Crystal  Symmetry  Case  Functional  Result
octalithium plumbate (Li8PbO6)  No. 148  +2.25% shear, axes [1-100] and [0001]  GGA-PBEsol  mean distance to the closest neighbouring atom 1.928 Å; shortest Li–neighbor distance in the first coordination shell 1.867 Å; longest Li–X distance (X = first-shell neighbor) 2.133 Å
PbS2SeZn2  No. 156  keeping the HgZn2S2Se lattice  GGA-PBE  mean distance to the closest neighbouring atom 2.463 Å; ⟨d_NN⟩ (Pb site, 4-fold coordination) 2.818 Å
tetragonal O3PbV  -  (110)-plane biaxial strain: +1.6%, cell clamped out of plane  r²SCAN  mean distance to the closest neighbouring atom 1.942 Å; shortest Pb–neighbor distance in the first coordination shell 2.404 Å; longest Pb–X distance (X = first-shell neighbor) 2.404 Å
W-Ru-Ir-Co compound WRuIrCo  No. 47  keeping the NbRuIrCo lattice  GGA-PBEsol  mean distance to the closest neighbouring atom 2.660 Å; ⟨d_NN⟩ (W site, 12-fold coordination) 2.676 Å
CaNPTi  No. 160  keeping the CaHfNP lattice  GGA-PBE  mean distance to the closest neighbouring atom 2.417 Å; ⟨d_NN⟩ (Ti site, 3-fold coordination) 2.267 Å
lutetium vanadium oxide (LuVO3)  No. 221  keeping the LaVO3 lattice  GGA-PBEsol  mean distance to the closest neighbouring atom 2.080 Å; ⟨d_NN⟩ (Lu site, 12-fold coordination) 2.716 Å
Gd-Ru compound GdRu2  No. 227  keeping the GdFe2 lattice  GGA-PBEsol  mean distance to the closest neighbouring atom 2.664 Å; ⟨d_NN⟩ (Ru site, 6-fold coordination) 2.519 Å
platinum gallium aluminum phosphide (Pt10GaAlP2)  No. 47  [100] axis strained by +3%, remaining dimensions unchanged  GGA-PBEsol  mean distance to the closest neighbouring atom 2.535 Å; shortest P–neighbor distance in the first coordination shell 2.420 Å; longest P–X distance (X = first-shell neighbor) 2.480 Å
Ag5NiSn2  Pm  +3.6% biaxial strain in the (100) plane, other dimensions held  GGA-PBEsol  mean distance to the closest neighbouring atom 2.815 Å; shortest Ni–neighbor distance in the first coordination shell 2.672 Å; longest Ni–X distance (X = first-shell neighbor) 3.374 Å
palladium thallium arsenide (Pd5TlAs)  No. 123  [100] axis strained by +2%, remaining dimensions unchanged  r²SCAN  mean distance to the closest neighbouring atom 2.619 Å; shortest Pd–neighbor distance in the first coordination shell 2.502 Å; longest Pd–X distance (X = first-shell neighbor) 2.934 Å
calcium lead oxide (Ca3PbO)  No. 221  keeping the Ba3PbO lattice  GGA-PBEsol  mean distance to the closest neighbouring atom 2.930 Å; ⟨d_NN⟩ (Ca site, 2-fold coordination) 2.705 Å
hafnium tantalum tungsten nitride (HfTa2W4N7)  No. 12  keeping the HfTa2Nb4N7 lattice  GGA-PBE  mean distance to the closest neighbouring atom 2.136 Å; ⟨d_NN⟩ (W site, 6-fold coordination) 2.281 Å